Calculated properties

1. a free-standing (101) film of 8 cation layers cut from polar orthorhombic (Pca21) ZrO2, polar axis c, 1×2 cell, with 1 × (O²⁻ added on the positive face and O²⁻ taken off on the negative face) per 74 Å² cell: r²SCAN+rVV10 (remark: not checked against measurements) mean cation–anion bond length in cation layer 7 (numbered from the positively polarized face) 2.131 Å, mean cation–anion bond length in cation layer 8 (numbered from the positively polarized face) 2.075 Å
2. isolated slab with 12 metal-atom layers built from bulk P21/c Hf₀.₅Zr₀.₅O₂ in the (010) orientation, Hf and Zr in alternate planes, bare: r²SCAN+rVV10 (remark: not checked against measurements) mean metal–ligand bond distance ⟨d⟩ in metal layer 7 numbered from the termination with the higher vacuum level 2.134 Å, mean metal–ligand bond distance ⟨d⟩ in metal layer 8 numbered from the termination with the higher vacuum level 2.134 Å, mean metal–ligand bond distance ⟨d⟩ in metal layer 9 numbered from the termination with the higher vacuum level 2.134 Å, mean metal–ligand bond distance ⟨d⟩ in metal layer 10 numbered from the termination with the higher vacuum level 2.131 Å, mean metal–ligand bond distance ⟨d⟩ in metal layer 11 numbered from the termination with the higher vacuum level 2.137 Å, mean metal–ligand bond distance ⟨d⟩ in metal layer 12 numbered from the termination with the higher vacuum level 2.086 Å
3. freestanding HfO₂ membrane with (101) faces and 8 cation layers, derived from the polar oIII polymorph (Pca2_1), polar axis c, with 2 × (O replaced by 2 F) on each face per 36 Å² cell: r²SCAN+rVV10 (remark: not checked against measurements; it may have no barrier to the lower form; only metastable) mean cation–anion bond length in cation layer 7 (numbered from the positively polarized face) 2.136 Å, mean cation–anion bond length in cation layer 8 (numbered from the positively polarized face) 2.014 Å
4. unsupported w-AlN(0001) film (P6_3mc, 10 cation layers), 2×2 cell, with 3 × (OH⁻ added on the positive face and H⁺ added on the negative face) per 33 Å² cell: r²SCAN+rVV10 (remark: not checked against measurements) mean cation–anion bond length in cation layer 7 (numbered from the positively polarized face) 1.890 Å, mean cation–anion bond length in cation layer 8 (numbered from the positively polarized face) 1.890 Å, mean cation–anion bond length in cation layer 9 (numbered from the positively polarized face) 1.890 Å, mean cation–anion bond length in cation layer 10 (numbered from the positively polarized face) 1.876 Å